DFT results

The (11-20) surface plane of KNaPH (#156) (7.4 Å thick layer) was studied in DFT-r2SCAN, where its ionization potential equals 2.8 eV.
The (10-11) surface of HfV6Sn6 (P6/mmm) (12.4 Å film) was studied in DFT-r2SCAN, where its density of states within about 0.2 eV of the Fermi level equals 0.596 states/eV per atom.
The (101) surface plane of Pt2Ni3Al5 (#123) (5.8 Å thick layer) was studied in DFT-HSE06 (remark: doubtful), where its density of states within about 0.2 eV of the Fermi level equals 0.357 states/eV per atom.
Within DFT-r2SCAN, a tellurium-for-titanium substitution in CaTi2O4 (#63) (site fraction 1/12) is found to have a density of states within about 0.4 eV of the Fermi level of 0.360 states/eV per atom.